DFT results

Calculations on the aqueous scission of the germanium–oxygen bond in GeCl(OH)₂-OGeH₃ (a molecular model for GeO₂) by HF in the presence of H₃O⁺ (3 further explicit waters, etchant at 1 mol/L, its parts already together, associative path) with PBE0-D3(BJ)/SMD//B3LYP-D4 (remark: this method missed its lab check; the change with temperature is unreliable) yield a log10 of the Eyring rate per bond in s⁻¹ (80 °C, 1 mol/L of preassociated etchant) of 5.0.

Calculations on the aqueous cleavage of the Si-C bond of SiF3-CH3 (a cluster model of a low-k organosilicate) by HF (no further explicit waters, etchant at 1 mol/L, direct path with no adduct) with PBE0-D3(BJ)/SMD//B3LYP-D4 (remark: this method missed its lab check; the change with temperature is unreliable) yield a log10 of the Eyring rate per bond in s⁻¹ (80 °C, 1 mol/L of etchant) of -12.3.

With binary-encounter-Bethe (BEB) theory on Hartree-Fock orbitals with an ωB97M-V threshold, we obtain for gaseous MnH2 (name: manganese dihydride) (remark: not checked against measurements; Hartree-Fock's electronic state may differ from DFT's) a peak total electron-impact ionization cross section of 4.58 Å² and an electron energy at the peak of the ionization cross section of 62 eV.

With r2SCAN, we obtain for aluminum hopping between interstitial positions in CuAu-I ordered In₀.₅Ga₀.₅As (P4̄m2, no. 115) (an ordered alloy, path: the lowest for long-range travel within one plane, charge +3) (remark: not checked against measurements) a migration barrier of 1.19 eV, a migration volume (positive if pressure raises the barrier) of -6.9 Å³, a slope of the migration barrier with tensile biaxial strain in the (001) plane of 38 meV/%, a slope of the migration barrier with tensile strain under uniaxial stress along [100] of the tetragonal cell (minimum over orientations) of 14 meV/% and a slope of the migration barrier with tensile strain under uniaxial stress along [100] of the tetragonal cell (maximum over orientations) of 24 meV/%.

Calculations on the O-site N dopant in a-Ga₂O₃ (at an O site originally bonded to Ga at 1.79 Å, Ga at 1.86 Å, Ga at 1.98 Å, Fermi level at the conduction band minimum, against ½N2 and ½O2) with HSE06 (remark: a learned potential made the glass; not checked against measurements, and a related check on crystals missed; a single hole may be bound too weakly; one site in one model) yield a formation energy (charge 0) of 4.68 eV.

With transition-state theory on HSE06-D3(BJ)//r²SCAN+rVV10, we obtain for tetrakis(dimethylamido)hafnium adsorbed on a full inhibitor layer of butanethiol (bound by BuSH + OH* → C4H9S* + H2O; 2.7 per nm²) on amorphous TiO₂ surface with an OH density of 4.1 nm⁻² (1.46 nm² cell, gas at 10 Pa) (remark: not checked against measurements; one patch of a glass that a learned potential made; with estimated vibrations) a log10 of the equilibrium fractional coverage by the intact molecule, ignoring reactions (250 °C) of -0.9.

Calculations on a suspended (110)-oriented film, 0.57 nm in thickness, of Al₂Cu (I4/mcm, no. 140) (5 atomic layers, both faces Al-terminated and cut 1.35 Å above the next Al layer, with 4.9 N atoms/nm² adsorbed in an ordered layer on the top face) with r2SCAN yield a density of states at the Fermi level (per atom of the conductor) of 0.545 states/(eV atom).

With r²SCAN ΔSCF, we obtain for substitutional magnesium on the germanium site in α-quartz GeO₂ (P3₁21, no. 152) (charge -2, atom: Ge with 4 O at 1.69 to 1.79 Å, 3.2 Å from the defect) (remark: such values missed their lab check) a core-level Ge 2p binding-energy shift (relative to the perfect crystal) of -1.83 eV, an initial-state part of the Ge 2p shift (relative to the perfect crystal) of -1.85 eV and a final-state (screening) part of the Ge 2p shift (relative to the perfect crystal) of 0.02 eV.

With HSE06, we obtain for O on N's site next to interstitial H in Si2N2O (Cmc21) (charge -1, spin 1/2, about C1 symmetry, nucleus: O with 2 Si at 1.63 Å, part of the defect, 3.88 Å from the atom with the most spin) (remark: this charge is never the stable one) an isotropic ¹⁷O hyperfine coupling a of -2.75 MHz, an axial ¹⁷O hyperfine coupling b (A∥ = a + 2b) of -0.36 MHz, a quadrupole coupling eQVzz/h of ¹⁷O of -5.25 MHz, a field-gradient asymmetry η of 0.27, a net spin on the atom (in its Voronoi cell) of 0.002 electrons and a net p spin on the atom (in its PAW sphere) of 0.001 electrons.

With harmonic transition-state theory on RPBE//rev-vdW-DF2, we obtain for the splitting of surface-bound Mo(NH₃)Cl into surface-bound Mo(NH₃) and one chlorine adatom on the (001) face of beta-Mo₂N terminated by molybdenum and nitrogen a log10 of the forward rate constant in s⁻¹ (200 °C) of 10.2, a log10 of the forward rate constant in s⁻¹ (300 °C) of 10.7, a log10 of the forward rate constant in s⁻¹ (400 °C) of 11.0 and a log10 of the backward rate constant in s⁻¹ (300 °C, per site at unit coverages) of 12.4.

With scalar-relativistic LDA, we obtain for a single gas-phase pair of neutral Rh and Tl atoms (lowest electronic state found, relative to the separate atoms) (remark: not checked against measurements; lacks spin-orbit coupling, which matters here) an interaction energy (1.8 Å apart) of 4.928 eV, an interaction energy (2 Å apart) of -0.688 eV, an interaction energy (2.2 Å apart) of -2.799 eV and an interaction energy (2.4 Å apart) of -3.295 eV.

With HSE06, we obtain for substitutional boron on the zirconium site in polar orthorhombic ZrO₂ (remark: the host's gap may be too narrow; not checked against measurements) a transition level above valence band (+2/+1) of 0.93 eV, a transition level below conduction band (+2/+1) of 4.60 eV, a transition level above valence band (+1/-1) of 1.29 eV and a transition level below conduction band (+1/-1) of 4.24 eV.

Calculations on BaMg2Ge2 (I4/mmm) (r2SCAN structure) with HSE06 yield a product ρλ of resistivity and mean free path (constant mean free path, along a) of 69.2 ×10⁻¹⁶ Ω m², a product ρλ of resistivity and mean free path (constant mean free path, along c) of 73.9 ×10⁻¹⁶ Ω m² and a product ρλ of resistivity and mean free path (constant mean free path, from the conductivity's mean over directions) of 70.7 ×10⁻¹⁶ Ω m².

Calculations on the reaction Ru(hfac)(CO)* → Ru(hfac)* + CO* on Ru(0001) (hfac: hexafluoroacetylacetonate) with harmonic transition-state theory on rev-vdW-DF2 (remark: this method missed its lab check on barriers) yield a log10 of the forward rate constant in s⁻¹ (200 °C) of 8.6, a log10 of the forward rate constant in s⁻¹ (300 °C) of 9.3, a log10 of the forward rate constant in s⁻¹ (400 °C) of 9.7 and a log10 of the backward rate constant in s⁻¹ (300 °C, per site at unit coverages) of 10.1.

With CCSD(T)//ωB97X-D3(BJ), we obtain for the gas-phase dissociative ionization e⁻ + AlMe(nPr) → AlMe + nPr⁺ (rearranged) + 2 e⁻ (remark: not checked against measurements) a thermochemical threshold energy at 0 K of 8.90 eV.

Calculations on the cyclo-C(CHCH₃)CHCHCHCH adsorption structure on Ir(211) with detailed balance with unit sticking on RPBE//rev-vdW-DF2 (remark: the same calculation in rev-vdW-DF2 missed its lab check on binding energies) yield a log10 of the desorption rate constant in s⁻¹ (200 °C) of -2.8, a log10 of the desorption rate constant in s⁻¹ (300 °C) of 1.1 and a log10 of the desorption rate constant in s⁻¹ (400 °C) of 3.7.

Calculations on substitutional nickel on the boron site in cubic BAs (F4̄3m, no. 216) (charge -1, 2 unpaired electrons, no free-carrier scattering, 1e20 defects/cm³) with r²SCAN + T-matrix and Boltzmann transport (remark: this method missed its lab check on dopants that give free carriers; leaves out scattering by the defect's spin or reorientation) yield a lattice thermal conductivity at 300 K (free paths limited by boundaries to 20 nm) of 17.2 W/(m K), a lattice thermal conductivity at 300 K (free paths limited by boundaries to 100 nm) of 40.4 W/(m K) and a lattice thermal conductivity at 300 K (free paths limited by boundaries to 1000 nm) of 64.5 W/(m K).

With ωB97M-V//ωB97X-D3(BJ), we obtain for the gas-phase dissociative ionization e⁻ + AlMe(NH2) → AlMe + NH2⁺ + 2 e⁻ (remark: not checked against measurements) a thermochemical threshold energy at 0 K of 13.95 eV.

Calculations on the reaction O-H* + HfCl4 → O-HfCl3* + HCl at a full inhibitor layer of acetylacetone (enol) (bound by Hacac + OH* → C5H7O2* + H2O; 3.1 per nm²), less one molecule per cell, on amorphous Ta2O5 with 4.7 OH per nm² (1.27 nm² cell, gas at 10 Pa) with transition-state theory on ωB97M-V//r²SCAN+rVV10 (remark: not checked against measurements; one patch of a glass that a learned potential made; the slab has a lower form; with estimated vibrations) yield a Arrhenius activation energy of desorption of the gaseous product (250 °C) of 0.29 eV and a log10 of the rate constant of desorption of the gaseous product in s⁻¹ (250 °C) of 12.7.

With HSE06 on r²SCAN geometries, we obtain for an O atom (bonded to 1 In and 2 Zn at 1.87 to 2.03 Å) in a-InGaZnO₄ model prepared by cooling at 270 K/ps (defect-free, quenched sample 3) (remark: such values missed their lab check; a learned potential made the glass; the sign means little, as η is near 1) a quadrupole coupling C_Q of ¹⁷O of 4.47 MHz.

Calculations on a threefold-coordinated As with a dangling bond (bonded to three Ga) near the HfO₂/GaAs(110) interface (1.1 Å into the GaAs from interface 2, the lower (110) face of GaAs against HfO2) with HSE06 (remark: one site in one model; this method missed its lab check) yield an isotropic As-75 hyperfine coupling of the atom with the most spin (charge state 0) of 155.3 MHz.

Calculations on the reaction N-H* + HfCl4 → N-HfCl3* + HCl at a full inhibitor layer of 1,2-ethanedithiol (bound by ethanedithiol + NH2* → C2H5S2* + NH3; 3.4 per nm²), less one molecule per cell, on a-Si₃N₄ with an areal density of 4.3 per nm² for NH₂ and 4.3 per nm² for NH (1.16 nm² cell, gas at 10 Pa) with transition-state theory on rev-vdW-DF2//r²SCAN+rVV10 (remark: not checked against measurements; a lower path may exist; an unconfirmed saddle; its edge-sharing tetrahedra may be unusually reactive; one patch of a glass that a learned potential made; the reference layer relaxed to a lower form; the slab has a lower form; with estimated vibrations) yield a log10 of the rate constant of the reaction from the adsorbed state in s⁻¹ (250 °C) of -2.1.

With LC-ωPBE-D3(BJ)/SMD//B3LYP-D4 with no outer waters and a literature proton hydration energy, we obtain for [Ru(NH₃)₂(H₂O)₄]²⁺(aq) ⇌ [Ru(NH₃)₂(OH)(H₂O)₃]⁺(aq) + H⁺(aq) (remark: the same calculation in ωB97M-V/SMD missed its lab check; the method's mean absolute error on like measurements is 4.1 log units) a pKa at 25 °C of 13.5.

With ωB97M-V/SMD//B3LYP-D4 with no outer waters and a literature proton hydration energy, we obtain for the aqueous equilibrium [CrO2Cl(OH)] + Cl⁻ + H2O + H⁺ ⇌ [CrO2Cl2(H2O)2] (remark: not checked against measurements, and ωB97M-V/SMD's mean absolute error on binding constants is 8.1 log units) a log10 of the equilibrium constant at 25 °C of -4.8 and a standard Gibbs energy of reaction at 25 °C of 27.6 kJ/mol.

With ωB97M-V with measured sublimation enthalpies and rev-vdW-DF2's formation energy of the solid, we obtain for the reaction TiBr4(g) + 1/2 Si2Cl6(g) + 7/2 H2(g) → TiSi(s) + 4 HBr(g) + 3 HCl(g) (remark: this method missed its lab check) a reaction enthalpy at 298 K of 4.23 eV.

With r²SCAN+rVV10, we obtain for the reaction HfCl4 → HfCl3* + Cl* on native oxide of molybdenum, modeled as amorphous MoO₃ with 4.1 OH per nm² (1.46 nm² cell) (remark: not checked against measurements; one patch of a glass that a learned potential made) a reaction energy (from the separated reactants to the adsorbed products) of -1.01 eV.

With HSE06 on r²SCAN+rVV10 geometries, we obtain for the 180° domain boundary on (314̄0) in wurtzite CdS (an IDB* with a kink every 3½ cells, whose step moves those kinks, at +3% biaxial strain across the polar axis) (remark: not checked against measurements) a wall energy of 82.3 mJ/m² and a barrier for the whole wall to move one step of 34.4 mJ/m².

Calculations on the gas-phase dissociative ionization e⁻ + SnMe2(iPr) → SnMe(iPr) + CH3⁺ + 2 e⁻ with ωB97M-V//ωB97X-D3(BJ) (remark: not checked against measurements) yield a thermochemical threshold energy at 0 K of 11.48 eV.

Calculations on CoCp2 adsorbed on bare Ti(0001) (coverage 0.84 per nm², intact) with r²SCAN+rVV10 (remark: partly dissociated, with a bond stretched by over 18%; may include a change of the slab's magnetic state; the slab's magnetism is unchecked; the slab's magnetism is probably much exaggerated) yield a deformation energy of the surface of 0.83 eV, a deformation energy of the adsorbate of 6.66 eV, an interaction energy of the deformed adsorbate and surface of -12.60 eV and a nonlocal dispersion term of the adsorption energy of -0.88 eV.

Calculations on a free-standing (001) film of 2 cation layers cut from polar orthorhombic (Pca21) Hf0.5Zr0.5O2 (polar axis c, Hf and Zr in alternate planes, in-plane lattice relaxed, with areas as cut, bare, faces named by its polarization as cut) with one-shot HSE06 on r²SCAN+rVV10 orbitals and geometries (remark: not checked against measurements) yield an energy of the crystal that it was cut from relative to the bulk monoclinic (P21/c) phase of 66.7 meV per cation.

Calculations on the reaction Rh(acac)(CO)2(g) + 6 H2O(g) → Rh(s) + 3 CO2(g) + 4 CO(g) + 19/2 H2(g) (acac: acetylacetonate) with rev-vdW-DF2 (remark: this method missed its lab check, putting depositions too far uphill) yield an electronic reaction energy of 7.23 eV, a reaction free energy with each gas at 1 bar (200 °C) of -0.33 eV, a reaction free energy with each gas at 1 bar (300 °C) of -1.49 eV and a reaction free energy with each gas at 1 bar (400 °C) of -2.68 eV.

With r²SCAN ΔSCF on r²SCAN+rVV10 geometries, we obtain for a C atom (in C8H13HfO; bonded to 3 C and Hf) of the adsorbed product of the step O-H* + Hf(MeCp)2Me(OMe) → O-Hf(MeCp)Me(OMe)* + MeCpH on hydroxylated (1̄11) surface of monoclinic HfO₂ with 2.3 terminal and 2.3 bridging OH groups per nm² (coverage 0.76 per nm²) (remark: its lab check passed, but had no case like this; the product may have lower forms) a core-level C 1s binding energy (from the vacuum level of the adsorbate-free surface, calibrated to one measured line) of 289.80 eV.